Simulation summary

DFT-r2SCAN gives Ni2GeO4 (Fd-3m) a volume of 9.9 Å^3/atom.
PET-OMat-S (machine-learned potential) gives CePdAs (P63/mmc) a lowest zone-centre optic mode frequency (negative when imaginary) of 31.86 cm⁻¹.
DFT-PBEsol predicts that Cs2PtF4Cl2 (I4/mmm, No. 139) has a second-order elastic constant C13 of 5.56 GPa, a second-order elastic constant C33 of 14.33 GPa, a second-order elastic constant C44 of 4.29 GPa, a ν_VRH of 0.274, a longitudinal sound speed in the polycrystalline material of 2.104 km/s and an aggregate shear-wave velocity VS of 1.174 km/s.
optB88-vdW gives Sr2IrSnN2 (Pmmm, No. 47) (remark: doubtful: it includes the strain energy of another functional's geometry) an E_f of -0.61 eV atom⁻¹.